{"compound": "La2IrPdC", "space_group": "P4/mmm", "method": "DFT-r2SCAN", "imaginary part of the dielectric constant due to interband transitions at 0.5 eV": 8.3, "imaginary part of the dielectric constant due to interband transitions at 0.75 eV": 6.1, "imaginary part of the dielectric constant due to interband transitions at 1 eV": 15, "imaginary part of the dielectric constant due to interband transitions at 1.25 eV": 18, "imaginary part of the dielectric constant due to interband transitions at 1.5 eV": 21, "imaginary part of the dielectric constant due to interband transitions at 2 eV": 17}
{"compound": "CaLa3Y2Se6", "space_group": "C2/m", "method": "r2SCAN+rVV10", "imaginary part of the dielectric constant due to interband transitions at 3 eV": 1.2, "imaginary part of the dielectric constant due to interband transitions at 5 eV": 6.5}
{"compound": "Hf2MoB6", "space_group": "P6/mmm", "method": "DFT-r2SCAN", "imaginary part of the dielectric constant due to interband transitions at 0.5 eV": 58, "imaginary part of the dielectric constant due to interband transitions at 0.75 eV": 36, "imaginary part of the dielectric constant due to interband transitions at 1 eV": 27, "imaginary part of the dielectric constant due to interband transitions at 1.25 eV": 20, "imaginary part of the dielectric constant due to interband transitions at 1.5 eV": 15, "imaginary part of the dielectric constant due to interband transitions at 2 eV": 13}
{"compound": "NbNiSn", "space_group": "P63/mmc", "method": "DFT-r2SCAN", "imaginary part of the dielectric constant due to interband transitions at 0.5 eV": 63, "imaginary part of the dielectric constant due to interband transitions at 0.75 eV": 53, "imaginary part of the dielectric constant due to interband transitions at 1 eV": 38, "imaginary part of the dielectric constant due to interband transitions at 1.25 eV": 25, "imaginary part of the dielectric constant due to interband transitions at 1.5 eV": 22, "imaginary part of the dielectric constant due to interband transitions at 2 eV": 19}
{"compound": "LaPt3Ga4", "space_group": "P4/mmm", "method": "DFT-r2SCAN", "imaginary part of the dielectric constant due to interband transitions at 0.5 eV": 88, "imaginary part of the dielectric constant due to interband transitions at 0.75 eV": 56, "imaginary part of the dielectric constant due to interband transitions at 1 eV": 33, "imaginary part of the dielectric constant due to interband transitions at 1.25 eV": 27, "imaginary part of the dielectric constant due to interband transitions at 1.5 eV": 15, "imaginary part of the dielectric constant due to interband transitions at 2 eV": 8.2}
{"compound": "ScIr5Ga4", "space_group": "P4/mmm", "method": "DFT-r2SCAN", "imaginary part of the dielectric constant due to interband transitions at 3 eV": 14, "imaginary part of the dielectric constant due to interband transitions at 5 eV": 10}
{"compound": "Ag3Zn2", "space_group": "C2/m", "method": "DFT-r2SCAN", "imaginary part of the dielectric constant due to interband transitions at 0.5 eV": 32, "imaginary part of the dielectric constant due to interband transitions at 0.75 eV": 28, "imaginary part of the dielectric constant due to interband transitions at 1 eV": 23, "imaginary part of the dielectric constant due to interband transitions at 1.25 eV": 17, "imaginary part of the dielectric constant due to interband transitions at 1.5 eV": 8.1, "imaginary part of the dielectric constant due to interband transitions at 2 eV": 4.7}
{"compound": "CaPd2PtB", "space_group": "P4/mmm", "method": "DFT-r2SCAN", "imaginary part of the dielectric constant due to interband transitions at 3 eV": 8.0, "imaginary part of the dielectric constant due to interband transitions at 5 eV": 4.1}